Computed values

MnPd6In5 (space group Cmmm) was studied in r2SCAN, where its electron occupation of the 5p subshell per indium atom equals 2.2 and its mean energy of the filled indium 5p states measured from the Fermi level equals -3.78 eV. Pd2AgGa6 (space group C2/m, #12) was studied in r2SCAN, where its electron occupation of the 4p subshell per gallium atom equals 2.0 and its mean energy of the filled gallium 4p states measured from the Fermi level equals -3.93 eV. Sr3Rh2Sb4 (space group C2/m, #12) was studied in r2SCAN+rVV10, where its electron occupation of the 4d subshell per rhodium atom equals 8.6, its mean energy of the filled rhodium 4d states measured from the Fermi level equals -2.57 eV, its electron occupation of the 5s subshell per antimony atom equals 1.7, its mean energy of the filled antimony 5s states measured from the Fermi level equals -9.72 eV, its electron occupation of the 5p subshell per antimony atom equals 3.9 and its mean energy of the filled antimony 5p states measured from the Fermi level equals -3.02 eV. Sc4NiGa (space group P21/m) was studied in r2SCAN, where its electron occupation of the 4p subshell per gallium atom equals 2.9 and its mean energy of the filled gallium 4p states measured from the Fermi level equals -1.86 eV. Pd2Pt2Cu3 (space group C2/m, #12) was studied in r2SCAN, where its electron occupation of the 4d subshell per palladium atom equals 9.3, its mean energy of the filled palladium 4d states measured from the Fermi level equals -2.79 eV, its electron occupation of the 5d subshell per platinum atom equals 9.1, its mean energy of the filled platinum 5d states measured from the Fermi level equals -2.89 eV, its electron occupation of the 3d subshell per copper atom equals 9.7 and its mean energy of the filled copper 3d states measured from the Fermi level equals -2.33 eV. AuCu3-type lanthanum tristannide was studied in r2SCAN, where its electron occupation of the 5p subshell per tin atom equals 2.4 and its mean energy of the filled tin 5p states measured from the Fermi level equals -2.75 eV. La2ScCo9 (space group R-3m) was studied in r2SCAN, where its electron occupation of the 3d subshell per cobalt atom equals 7.8 and its mean energy of the filled cobalt 3d states measured from the Fermi level equals -2.53 eV. Within r2SCAN, YMo2Fe2 (space group I4/mmm, #139) is found to have an electron occupation of the 4d subshell per yttrium atom of 2.1, a mean energy of the filled yttrium 4d states measured from the Fermi level of -2.27 eV, an electron occupation of the 4d subshell per molybdenum atom of 5.3, a mean energy of the filled molybdenum 4d states measured from the Fermi level of -2.70 eV, an electron occupation of the 3d subshell per iron atom of 6.8 and a mean energy of the filled iron 3d states measured from the Fermi level of -2.33 eV.